{"compound": "Ge2Sc2Se2Te3", "space_group": "Cm", "method": "optB88-vdW", "calculated smallest direct gap [eV]": 1.130}